Calculated properties

- KCdInCl6 (P312): r2SCAN meta-GGA (remark: without LO-TO splitting) highest zone-center phonon frequency 269 cm⁻¹
- TiTe3Se (Ama2), on the lattice of HfTe3Se: PBEsol+DMFT largest lasting moment of a d shell in the paramagnet 0.122 μB, largest instantaneous moment of a d shell 1.565 μB, mass enhancement of the quasiparticles 1.117
- Na1 O2 Sc1 (No. 194): GGA-PBEsol theoretical band gap 3.94 eV
- Al4 Ga2 In1 P10 Sc3 (No. 5): PET-MAD-S 1.6 (machine-learned potential) volume 22.6 Å³ per atom
- Hg1 Mg1 S4 Zn2 (No. 121): GGA-PBEsol volume 21.4 Å³ per atom
- FeCo4Pt (P6/mmm), +4.5% shear strain between [0001] and [11-20]: EAM (force field) energy relative to the unstrained cell 2.374 meV/atom, shear stress 1.460 GPa
- C6H4INO (No. 4): rVV10 volume 12.4 Å³ per atom
- beta-TeO2 (No. 61), biaxially strained by -4.5% in the (001) plane: AK13 mean electron effective mass 0.60 electron masses